Relaxed structures from a DFT study of a Ga dangling bond (backed by three N) near the interface of SiO2 on the polar faces of GaN

They can include metastable forms and reference structures, such as a clean host or a free molecule. Learned potentials proposed many of the starting structures, and made any amorphous part.

A reaction's end (Ga79H8N75O73Si33), relaxed in r2SCAN:
268
Lattice="11.4786 0 0 -0.4415 11.4701 0 0.483 -0.349 25.1699" pbc="T T T"
N 2.296 8.856 0.435
N 8.452 7.209 0.51
N 4.587 11.12 0.603
N 9.373 4.189 0.698
N 6.243 4.887 0.744
N 3.216 5.74 0.715
N 0.111 6.487 0.714
N 5.404 8.017 0.686
N 1.88 0.467 0.846
N 1.002 3.474 0.847
N 10.702 9.569 0.825
N 7.714 10.361 0.842
N 10.307 1.195 0.905
N 7.189 1.931 0.897
N 4.103 2.728 0.965
Ga 4.066 9.354 1.218
Ga 3.71 0.888 1.35
Ga 8.007 5.439 1.268
Ga 1.873 7.068 1.264
Ga 10.246 7.741 1.254
Ga 7.191 8.554 1.325
Ga 1.021 10.095 1.318
Ga 6.751 0.119 1.387
Ga 8.969 2.438 1.437
Ga 2.755 4.002 1.435
Ga 11.115 4.745 1.361
Ga 4.991 6.208 1.371
Ga 0.556 1.709 1.5
Ga 5.873 3.192 1.525
Ga 9.447 10.895 1.494
N 1.89 7.049 3.247
N 10.242 7.778 3.243
N 4.083 9.32 3.218
N 6.744 0.123 3.345
N 3.67 0.893 3.33
N 11.138 4.726 3.318
N 8.051 5.498 3.257
N 4.979 6.258 3.312
N 7.182 8.539 3.278
N 1.013 10.072 3.279
N 0.575 1.68 3.42
N 8.943 2.44 3.389
N 5.86 3.193 3.438
N 2.758 3.98 3.368
N 9.409 10.848 3.417
Ga 3.208 5.773 3.947
Ga 0.111 6.524 3.903
Ga 8.498 7.263 3.937
Ga 5.405 8.052 3.922
Ga 2.34 8.818 3.929
Ga 10.734 9.542 3.946
Ga 1.904 0.379 3.965
Ga 10.28 1.172 4.025
Ga 7.182 1.902 4.011
Ga 4.075 2.681 4.002
Ga 0.991 3.477 3.997
Ga 9.367 4.242 3.964
Ga 6.307 4.999 3.982
Ga 7.627 10.317 3.972
Ga 4.535 11.081 3.96
N 1.888 0.377 5.919
N 7.166 1.912 5.948
N 0.99 3.459 5.928
N 9.364 4.241 5.915
N 6.297 4.999 5.929
N 3.222 5.759 5.894
N 0.119 6.518 5.876
N 8.497 7.273 5.9
N 5.418 8.047 5.895
N 2.344 8.824 5.891
N 10.739 9.553 5.899
N 7.628 10.32 5.928
N 4.538 11.086 5.924
N 10.278 1.16 5.971
N 4.07 2.69 5.952
Ga 8.932 2.448 6.541
Ga 11.141 4.727 6.532
Ga 1.9 7.034 6.503
Ga 10.263 7.786 6.536
Ga 9.407 10.815 6.547
Ga 6.748 0.124 6.571
Ga 3.645 0.889 6.556
Ga 0.587 1.669 6.566
Ga 5.85 3.212 6.559
Ga 2.744 3.991 6.558
Ga 8.046 5.505 6.594
Ga 4.977 6.268 6.573
Ga 7.181 8.543 6.571
Ga 4.105 9.307 6.573
Ga 1.008 10.075 6.572
N 1.924 7.036 8.431
N 6.757 0.129 8.529
N 3.637 0.892 8.508
N 0.6 1.66 8.522
N 8.915 2.444 8.469
N 5.837 3.219 8.507
N 2.713 4.001 8.499
N 11.135 4.705 8.476
N 4.984 6.264 8.538
N 10.256 7.787 8.491
N 7.191 8.548 8.538
N 4.122 9.306 8.548
N 1.01 10.079 8.548
N 9.428 10.802 8.498
N 8.027 5.5 8.559
Ga 10.263 1.165 9.021
Ga 0.155 6.511 8.999
Ga 7.158 1.939 9.136
Ga 4.043 2.718 9.069
Ga 9.367 4.211 9.133
Ga 2.33 8.785 9.14
Ga 4.538 11.123 9.13
Ga 1.9 0.384 9.223
Ga 0.972 3.45 9.187
Ga 6.258 4.975 9.243
Ga 3.209 5.764 9.18
Ga 8.505 7.275 9.202
Ga 5.455 8.018 9.21
Ga 10.741 9.533 9.206
Ga 7.667 10.332 9.171
N 10.23 1.175 10.899
N 0.222 6.511 10.864
N 3.979 2.748 10.955
N 7.12 1.947 11.085
N 9.352 4.196 11.073
N 3.223 5.758 11.104
N 2.369 8.787 11.09
N 7.732 10.358 11.119
N 4.527 11.143 11.117
N 0.899 3.42 11.214
N 8.504 7.261 11.181
N 5.481 8.043 11.233
N 10.785 9.475 11.246
N 1.92 0.39 11.265
N 6.211 4.945 11.257
Ga 4.122 9.331 11.487
Ga 11.102 4.832 11.605
Ga 6.793 0.151 11.707
Ga 3.732 1.036 11.743
Ga 0.436 1.562 11.706
Ga 8.918 2.405 11.671
Ga 5.714 3.109 11.733
Ga 10.346 7.585 11.669
Ga 9.53 10.895 11.682
Ga 2.714 3.993 11.798
Ga 8.013 5.44 11.774
Ga 1.889 6.99 11.787
Ga 7.267 8.61 11.895
Ga 1.09 10.021 11.908
Ga 4.911 6.258 11.961
O 10.633 6.037 13.055
O 10.931 0.291 13.19
O 4.882 2.051 13.217
H 2.73 3.95 13.323
H 1.673 6.935 13.296
O 8.935 1.988 13.438
O 6.646 -0.161 13.451
O 8.183 5.307 13.566
O 7.407 8.941 13.69
O 1.478 9.787 13.66
O 4.807 6.36 13.789
H 1.733 0.896 14.048
H 2.003 1.581 14.181
Si 9.608 5.579 14.244
Si 9.815 0.921 14.261
Si 7.07 10.358 14.414
Si 4.975 2.438 14.817
O 8.486 11.127 14.779
O 6.083 3.643 14.868
O 3.192 8.096 14.884
Si 2.397 9.504 14.94
O 10.145 4.248 14.963
O 3.546 10.663 14.967
Si 3.944 6.683 15.117
O 2.813 5.515 15.334
O 9.637 6.832 15.272
O 3.538 2.953 15.353
O 10.598 1.68 15.458
O 0.994 3.511 15.68
O 6.096 10.238 15.72
O 5.44 1.211 15.752
Si 10.904 3.205 15.931
Si 2.5 4.048 15.941
O 7.384 5.851 16.032
Si 4.74 11.091 15.985
Si 6.792 4.323 16.161
O 1.544 9.556 16.3
Si 8.535 6.954 16.436
O 4.799 6.799 16.532
O 7.916 3.302 16.705
O 8.201 8.533 16.65
O 10.513 9.885 16.858
O 5.631 4.452 17.293
O 10.364 3.349 17.47
O 2.618 4.127 17.527
Si 0.505 9.594 17.51
Si 9.031 9.661 17.487
O 4.233 10.813 17.494
O 8.118 10.983 17.68
Si 5.282 5.946 17.848
O 9.133 6.482 17.864
Si 8.833 3.209 18.047
O 0.526 8.169 18.303
O 0.932 10.794 18.533
O 6.615 6.439 18.679
O 8.584 1.828 18.829
Si 2.759 4.88 18.93
O 4.074 5.834 18.912
Si 4.885 -0.17 19.025
Si 8.019 0.325 18.993
O 9.38 9.201 19.009
O 6.428 0.283 19.144
O 8.373 4.373 19.088
Si 8.149 5.982 19.057
O 1.47 5.812 19.221
O 3.999 1.167 19.282
Si 0.996 7.312 19.601
O 2.926 3.67 19.967
O 4.039 10.055 20.009
Si 1.207 -0.128 20.059
O 2.27 8.067 20.244
O 1.646 1.417 20.269
Si 3.131 2.107 20.288
O 8.158 11.088 20.338
Si 9.439 10.109 20.359
O 8.606 6.633 20.454
O 10.707 11.102 20.477
O 11.237 7.146 20.655
Si 2.881 9.392 20.946
O 1.7 10.492 21.063
Si 9.775 7.372 21.3
O 9.484 8.959 21.479
O 3.954 2.189 21.674
O 5.35 0.034 22.329
O 3.251 8.94 22.471
Si 4.831 1.471 22.805
O 9.664 6.755 22.821
O 5.734 8.956 23.404
O 4.919 4.468 23.503
O 11.06 4.588 23.537
O 1.127 7.643 23.499
O 6.046 2.233 23.574
O 9.777 2.226 23.613
O 8.361 4.412 23.627
O 2.325 5.038 23.557
O 1.118 1.188 23.725
O 6.973 6.56 23.652
O 7.786 -0.248 23.8
O 4.274 6.908 23.797
O 8.32 8.635 23.828
Si 2.29 8.701 23.776
Ga 5.599 10.696 23.778
O 9.91 10.651 23.822
O 3.698 1.025 23.949
Ga 0.761 5.896 23.922
Si 8.528 7.049 23.938
O 1.633 10.196 23.872
Si 9.789 3.766 24.043
Ga 6.602 4.001 23.965
Ga 10.854 0.892 24.101
Si 3.775 5.38 24.087
Si 5.734 7.556 24.084
Si 8.444 10.169 24.241
Si 2.307 0.275 24.255
H 7.642 1.55 25.04
H 1.495 3.071 24.993
H 11.13 9.341 24.978
H 4.667 2.403 25.12

A reaction's end (Ga79H8N75O73Si33), relaxed in r2SCAN:
268
Lattice="11.4786 0 0 -0.4415 11.4701 0 0.483 -0.349 25.1699" pbc="T T T"
N 2.305 8.854 0.431
N 8.462 7.208 0.509
N 4.597 11.12 0.6
N 9.384 4.189 0.696
N 6.252 4.887 0.741
N 3.225 5.74 0.713
N 0.12 6.487 0.713
N 5.414 8.018 0.683
N 1.891 0.468 0.842
N 1.012 3.475 0.844
N 10.712 9.569 0.822
N 7.724 10.361 0.842
N 10.317 1.194 0.902
N 7.2 1.931 0.893
N 4.113 2.729 0.962
Ga 4.074 9.353 1.214
Ga 3.721 0.889 1.347
Ga 8.017 5.438 1.266
Ga 1.882 7.068 1.262
Ga 10.256 7.741 1.253
Ga 7.201 8.554 1.323
Ga 1.032 10.095 1.313
Ga 6.761 0.12 1.383
Ga 8.98 2.437 1.434
Ga 2.765 4.002 1.434
Ga 11.124 4.745 1.359
Ga 5 6.208 1.368
Ga 0.566 1.71 1.497
Ga 5.883 3.192 1.521
Ga 9.458 10.895 1.492
N 1.9 7.051 3.245
N 10.253 7.78 3.242
N 4.093 9.321 3.215
N 6.755 0.125 3.342
N 3.681 0.894 3.327
N 11.149 4.728 3.317
N 8.063 5.5 3.254
N 4.989 6.26 3.308
N 7.193 8.54 3.276
N 1.024 10.074 3.276
N 0.585 1.682 3.417
N 8.955 2.442 3.386
N 5.872 3.195 3.434
N 2.768 3.982 3.366
N 9.421 10.85 3.415
Ga 3.218 5.776 3.945
Ga 0.122 6.526 3.903
Ga 8.509 7.264 3.936
Ga 5.416 8.053 3.918
Ga 2.35 8.82 3.926
Ga 10.745 9.544 3.945
Ga 1.914 0.38 3.961
Ga 10.291 1.174 4.024
Ga 7.195 1.904 4.006
Ga 4.086 2.683 3.998
Ga 1.002 3.479 3.995
Ga 9.378 4.244 3.963
Ga 6.319 5.002 3.977
Ga 7.639 10.319 3.968
Ga 4.547 11.083 3.954
N 1.898 0.38 5.914
N 7.181 1.915 5.942
N 4.083 2.693 5.948
N 1.001 3.463 5.927
N 9.377 4.245 5.914
N 6.31 5.004 5.923
N 3.233 5.765 5.891
N 0.13 6.522 5.876
N 8.509 7.276 5.9
N 5.43 8.05 5.89
N 2.354 8.828 5.889
N 10.751 9.556 5.899
N 7.64 10.323 5.923
N 4.551 11.088 5.918
N 10.291 1.164 5.97
Ga 3.656 0.89 6.547
Ga 8.945 2.453 6.54
Ga 5.866 3.217 6.549
Ga 11.153 4.732 6.534
Ga 1.909 7.038 6.503
Ga 10.275 7.79 6.539
Ga 9.419 10.819 6.545
Ga 6.761 0.128 6.565
Ga 0.6 1.673 6.565
Ga 2.756 3.995 6.551
Ga 8.059 5.508 6.593
Ga 4.989 6.272 6.568
Ga 7.191 8.547 6.567
Ga 4.117 9.31 6.567
Ga 1.019 10.08 6.572
N 1.932 7.042 8.432
N 6.772 0.135 8.522
N 3.649 0.891 8.496
N 0.615 1.666 8.523
N 8.931 2.453 8.469
N 5.858 3.225 8.494
N 2.73 4.006 8.492
N 11.151 4.711 8.48
N 4.997 6.269 8.532
N 10.268 7.793 8.494
N 7.201 8.555 8.532
N 4.134 9.31 8.542
N 1.019 10.088 8.55
N 9.44 10.809 8.496
N 8.04 5.502 8.558
Ga 10.277 1.17 9.018
Ga 4.064 2.717 9.044
Ga 0.165 6.516 9.01
Ga 7.173 1.944 9.13
Ga 9.383 4.218 9.139
Ga 2.341 8.794 9.136
Ga 4.553 11.126 9.121
Ga 1.915 0.392 9.224
Ga 0.99 3.457 9.188
Ga 6.27 4.98 9.24
Ga 3.223 5.771 9.171
Ga 8.512 7.28 9.197
Ga 5.466 8.023 9.206
Ga 10.751 9.54 9.209
Ga 7.68 10.338 9.168
N 10.244 1.186 10.897
N 4.014 2.737 10.92
N 0.227 6.524 10.879
N 7.137 1.953 11.079
N 9.371 4.208 11.083
N 3.232 5.769 11.095
N 2.379 8.805 11.085
N 7.747 10.367 11.117
N 4.545 11.146 11.103
N 0.926 3.433 11.212
N 8.498 7.268 11.168
N 5.487 8.047 11.23
N 10.792 9.488 11.249
N 1.937 0.403 11.286
N 6.217 4.952 11.256
Ga 4.135 9.34 11.48
Ga 11.12 4.851 11.626
Ga 6.807 0.158 11.7
Ga 3.759 1.041 11.733
Ga 0.447 1.577 11.699
Ga 8.929 2.416 11.669
Ga 5.729 3.112 11.723
Ga 10.335 7.601 11.678
Ga 9.544 10.91 11.686
Ga 2.762 3.985 11.768
Ga 8.019 5.449 11.777
Ga 1.902 7.009 11.771
Ga 7.272 8.618 11.886
Ga 1.098 10.032 11.917
Ga 4.914 6.265 11.968
O 10.529 6.125 13.036
O 10.956 0.332 13.198
O 4.89 2.027 13.202
H 2.977 3.891 13.272
H 1.696 6.978 13.284
O 6.644 -0.176 13.44
O 8.927 1.993 13.433
O 8.146 5.277 13.575
H 0.862 4.397 13.65
H 0.973 5.131 13.665
O 7.418 8.934 13.682
O 1.465 9.759 13.664
O 4.778 6.398 13.795
Si 9.562 5.601 14.25
Si 9.814 0.934 14.26
Si 7.076 10.351 14.403
Si 4.947 2.408 14.807
O 8.493 11.125 14.757
O 6.021 3.642 14.887
O 10.165 4.286 14.962
O 3.11 8.052 14.956
Si 2.371 9.49 14.954
O 3.553 10.617 14.954
Si 3.911 6.659 15.135
O 3.487 2.868 15.338
O 2.818 5.446 15.328
O 9.584 6.841 15.29
O 10.554 1.7 15.476
O 5.435 1.185 15.734
O 6.103 10.226 15.71
O 0.976 3.47 15.772
Si 10.87 3.22 15.956
Si 2.498 3.989 15.964
O 7.342 5.843 16.045
Si 4.739 11.066 15.973
Si 6.749 4.314 16.174
O 1.513 9.609 16.307
Si 8.487 6.949 16.457
O 4.762 6.773 16.553
O 7.881 3.294 16.704
O 8.156 8.526 16.679
O 10.475 9.879 16.857
O 5.609 4.439 17.326
O 10.315 3.371 17.486
O 2.674 4.093 17.542
Si 0.47 9.605 17.512
Si 8.998 9.657 17.498
O 4.227 10.802 17.484
O 8.085 10.98 17.69
Si 5.253 5.933 17.875
O 9.097 6.47 17.878
Si 8.786 3.208 18.057
O 0.51 8.17 18.289
O 0.879 10.8 18.546
O 6.585 6.443 18.697
O 8.55 1.824 18.837
Si 2.743 4.864 18.942
Si 4.855 -0.172 19.015
Si 7.986 0.321 19.003
O 4.056 5.822 18.951
O 9.364 9.205 19.018
O 8.317 4.365 19.101
Si 8.115 5.976 19.074
O 6.396 0.284 19.154
O 1.444 5.801 19.181
O 3.962 1.164 19.263
Si 0.978 7.301 19.579
O 2.874 3.661 19.992
O 4.002 10.055 19.999
Si 1.174 -0.14 20.079
O 2.258 8.042 20.229
O 1.633 1.397 20.307
Si 3.112 2.097 20.295
O 8.125 11.08 20.347
Si 9.414 10.11 20.371
O 8.586 6.626 20.467
O 10.672 11.113 20.504
O 11.22 7.138 20.636
Si 2.856 9.371 20.935
O 1.658 10.45 21.064
Si 9.765 7.367 21.297
O 9.47 8.952 21.483
O 3.972 2.182 21.658
O 5.355 0.028 22.329
O 3.246 8.922 22.454
Si 4.842 1.469 22.798
O 9.669 6.753 22.82
O 5.735 8.955 23.399
O 4.925 4.462 23.504
O 11.069 4.586 23.534
O 1.126 7.645 23.501
O 6.059 2.232 23.563
O 9.785 2.224 23.612
O 8.371 4.411 23.626
O 2.332 5.039 23.556
O 6.98 6.557 23.65
O 1.126 1.185 23.722
O 7.795 -0.251 23.797
O 4.283 6.905 23.794
O 8.323 8.631 23.832
Si 2.296 8.697 23.771
O 9.919 10.647 23.82
Ga 5.607 10.694 23.776
O 3.705 1.034 23.943
Ga 0.766 5.896 23.922
Si 8.535 7.045 23.939
O 1.652 10.198 23.868
Si 9.798 3.764 24.041
Ga 6.611 3.999 23.961
Ga 10.862 0.889 24.098
Si 3.782 5.378 24.086
Si 5.741 7.555 24.081
Si 8.452 10.166 24.241
Si 2.319 0.277 24.252
H 7.654 1.55 25.036
H 1.505 3.073 24.991
H 11.139 9.34 24.975
H 4.674 2.404 25.116

A reaction's end (Ga79H8N75O73Si33), relaxed in HSE06:
268
Lattice="11.4786 0 0 -0.4415 11.4701 0 0.483 -0.349 25.1699" pbc="T T T"
N 2.303 8.859 0.447
N 8.457 7.215 0.513
N 4.591 11.124 0.616
N 9.379 4.194 0.707
N 3.222 5.742 0.722
N 0.117 6.49 0.725
N 5.409 8.02 0.697
N 6.245 4.889 0.752
N 10.707 9.573 0.833
N 1.887 0.469 0.856
N 10.309 1.199 0.915
N 7.194 1.935 0.908
N 1.007 3.477 0.857
N 7.716 10.362 0.857
N 4.107 2.729 0.974
Ga 4.071 9.357 1.226
Ga 8.01 5.443 1.268
Ga 1.879 7.071 1.27
Ga 10.252 7.745 1.259
Ga 7.196 8.556 1.331
Ga 1.026 10.097 1.322
Ga 6.755 0.123 1.395
Ga 3.715 0.892 1.361
Ga 8.973 2.443 1.443
Ga 2.761 4.004 1.44
Ga 11.12 4.749 1.368
Ga 4.995 6.211 1.376
Ga 0.56 1.712 1.504
Ga 5.875 3.195 1.531
Ga 9.452 10.898 1.498
N 10.246 7.781 3.247
N 4.087 9.323 3.224
N 3.674 0.895 3.338
N 11.141 4.729 3.324
N 8.054 5.502 3.258
N 4.982 6.262 3.316
N 1.894 7.052 3.252
N 7.185 8.541 3.283
N 1.017 10.075 3.283
N 6.747 0.126 3.352
N 0.578 1.683 3.423
N 8.947 2.444 3.393
N 5.863 3.197 3.443
N 2.762 3.983 3.372
N 9.413 10.851 3.42
Ga 3.211 5.776 3.949
Ga 0.115 6.528 3.904
Ga 8.502 7.265 3.938
Ga 5.409 8.054 3.924
Ga 2.344 8.82 3.931
Ga 10.737 9.545 3.947
Ga 1.906 0.381 3.966
Ga 10.283 1.175 4.025
Ga 7.186 1.906 4.013
Ga 4.078 2.685 4.004
Ga 0.995 3.48 3.998
Ga 9.369 4.247 3.965
Ga 6.311 5.003 3.982
Ga 7.631 10.319 3.973
Ga 4.539 11.084 3.963
N 1.89 0.38 5.918
N 7.169 1.915 5.947
N 0.993 3.463 5.928
N 9.366 4.245 5.914
N 6.3 5.003 5.928
N 3.224 5.763 5.894
N 0.122 6.522 5.876
N 8.5 7.276 5.9
N 5.421 8.049 5.896
N 2.346 8.827 5.892
N 10.741 9.555 5.898
N 7.63 10.322 5.927
N 4.541 11.088 5.925
N 10.28 1.163 5.97
N 4.072 2.693 5.952
Ga 8.934 2.452 6.536
Ga 11.143 4.731 6.528
Ga 1.901 7.036 6.501
Ga 10.265 7.789 6.534
Ga 9.41 10.818 6.543
Ga 6.751 0.127 6.566
Ga 3.646 0.892 6.552
Ga 0.589 1.672 6.561
Ga 5.853 3.216 6.555
Ga 2.746 3.994 6.553
Ga 8.048 5.508 6.591
Ga 4.979 6.271 6.57
Ga 7.183 8.545 6.568
Ga 4.108 9.309 6.571
Ga 1.01 10.078 6.568
N 1.924 7.038 8.428
N 6.76 0.132 8.521
N 3.639 0.895 8.502
N 0.602 1.662 8.516
N 8.917 2.448 8.463
N 5.839 3.223 8.502
N 2.715 4.005 8.494
N 11.136 4.708 8.471
N 4.985 6.266 8.533
N 10.257 7.791 8.487
N 7.193 8.55 8.532
N 4.123 9.309 8.546
N 1.01 10.082 8.541
N 9.43 10.804 8.492
N 8.027 5.503 8.554
Ga 10.265 1.167 9.009
Ga 0.154 6.513 8.994
Ga 7.159 1.942 9.126
Ga 4.045 2.721 9.059
Ga 9.367 4.215 9.124
Ga 2.328 8.788 9.132
Ga 4.541 11.127 9.119
Ga 1.901 0.385 9.213
Ga 0.972 3.454 9.178
Ga 6.26 4.979 9.238
Ga 3.21 5.767 9.171
Ga 8.506 7.277 9.195
Ga 5.458 8.019 9.201
Ga 10.743 9.536 9.199
Ga 7.669 10.335 9.161
N 10.232 1.178 10.886
N 3.98 2.751 10.944
N 0.218 6.513 10.859
N 7.12 1.951 11.073
N 9.351 4.2 11.062
N 3.224 5.761 11.095
N 2.369 8.792 11.079
N 7.734 10.364 11.107
N 4.526 11.146 11.103
N 0.894 3.423 11.2
N 8.503 7.265 11.173
N 5.48 8.046 11.222
N 10.786 9.477 11.237
N 1.921 0.391 11.255
N 6.212 4.949 11.251
Ga 4.122 9.334 11.459
Ga 11.099 4.836 11.595
Ga 6.793 0.155 11.69
Ga 3.732 1.039 11.722
Ga 0.439 1.566 11.683
Ga 8.919 2.408 11.654
Ga 5.714 3.112 11.72
Ga 10.344 7.589 11.657
Ga 9.532 10.9 11.668
Ga 2.711 3.994 11.78
Ga 8.016 5.443 11.767
Ga 1.889 6.994 11.771
Ga 7.266 8.618 11.881
Ga 1.091 10.022 11.903
Ga 4.909 6.262 11.955
O 10.628 6.039 13.047
O 10.925 0.297 13.172
O 4.878 2.069 13.207
H 2.718 3.941 13.311
H 1.67 6.94 13.286
O 6.64 -0.152 13.432
O 8.944 1.995 13.418
O 8.19 5.306 13.557
O 7.399 8.959 13.67
O 1.489 9.778 13.651
O 4.784 6.376 13.781
H 1.718 0.907 14.037
Si 9.815 0.927 14.241
H 1.985 1.595 14.163
Si 9.609 5.578 14.239
Si 7.064 10.372 14.395
Si 4.963 2.437 14.809
O 8.479 11.139 14.755
O 6.074 3.634 14.883
O 3.164 8.08 14.914
Si 2.384 9.492 14.945
O 10.151 4.254 14.964
O 3.54 10.638 14.982
Si 3.929 6.672 15.118
O 3.526 2.949 15.344
O 2.803 5.5 15.322
O 9.624 6.824 15.273
O 10.593 1.682 15.44
O 5.414 1.202 15.736
O 0.987 3.502 15.691
O 6.097 10.249 15.702
Si 10.897 3.201 15.928
Si 2.491 4.041 15.938
O 7.378 5.834 16.036
Si 4.736 11.085 15.982
Si 6.785 4.31 16.173
O 1.516 9.557 16.293
Si 8.526 6.936 16.44
O 4.788 6.771 16.531
O 7.909 3.292 16.713
O 8.192 8.511 16.667
O 10.495 9.863 16.864
O 5.631 4.438 17.306
O 10.355 3.332 17.465
O 2.62 4.131 17.52
Si 0.489 9.582 17.51
Si 9.019 9.641 17.497
O 4.252 10.811 17.498
O 8.107 10.962 17.692
Si 5.277 5.93 17.851
O 9.123 6.458 17.864
Si 8.829 3.195 18.05
O 0.529 8.16 18.305
O 0.909 10.786 18.528
O 6.611 6.42 18.683
O 8.579 1.812 18.827
Si 2.756 4.869 18.928
O 4.073 5.819 18.917
Si 4.89 -0.183 19.031
Si 8.017 0.311 19
O 9.377 9.193 19.017
O 8.372 4.355 19.094
Si 8.143 5.962 19.058
O 6.43 0.267 19.165
O 1.468 5.801 19.224
O 4.004 1.152 19.288
Si 0.994 7.299 19.601
O 2.919 3.651 19.955
O 4.035 10.041 20.009
Si 1.202 -0.143 20.054
O 2.268 8.049 20.244
O 1.652 1.397 20.268
Si 3.132 2.093 20.286
O 8.164 11.083 20.344
O 8.606 6.619 20.45
Si 9.44 10.102 20.362
O 10.707 11.092 20.484
O 11.232 7.137 20.652
Si 2.876 9.374 20.942
O 1.693 10.468 21.047
Si 9.769 7.364 21.295
O 9.48 8.948 21.477
O 3.953 2.185 21.671
O 5.352 0.046 22.352
O 3.246 8.929 22.466
Si 4.827 1.481 22.812
O 9.649 6.759 22.819
O 5.728 8.964 23.425
O 4.933 4.501 23.501
O 1.139 7.646 23.522
O 9.792 2.24 23.623
O 6.031 2.253 23.579
O 8.366 4.419 23.646
O 11.059 4.606 23.552
O 2.337 5.044 23.569
O 1.12 1.18 23.747
O 6.973 6.571 23.663
O 7.788 -0.244 23.826
O 4.272 6.924 23.817
O 8.317 8.641 23.839
Si 2.304 8.699 23.786
Ga 5.602 10.704 23.793
O 9.906 10.655 23.846
Ga 0.774 5.899 23.935
Si 8.526 7.056 23.943
O 1.661 10.2 23.882
O 3.696 1.04 23.957
Ga 6.605 4.011 23.969
Ga 10.854 0.896 24.11
Si 9.795 3.777 24.053
Si 3.783 5.392 24.096
Si 5.736 7.564 24.099
Si 2.316 0.278 24.268
Si 8.443 10.171 24.259
H 1.499 3.073 25.006
H 11.134 9.346 24.988
H 7.648 1.55 25.054
H 4.671 2.395 25.13
